Simulation summary

Compound; Symmetry; Method; Stabilisation energy of the polar phase relative to the non-polar reference [meV atom⁻¹]; Polarization switching barrier [meV atom⁻¹]
wurtzite lithium fluoride; -; r²SCAN, an upper bound; -7.4; 4.4
KCuF4; Cmc21, no. 36; r²SCAN+rVV10, an upper bound; 2.2; 2.2
samarium ferrite; R3c, no. 161; r²SCAN, an upper bound; 2.4; 2.4
Be4OF6; P63mc, no. 186; r²SCAN+rVV10, an upper bound; 242.9; 242.9
NaSiO2(OH); P21, no. 4; r²SCAN+rVV10; 43.5; 73.0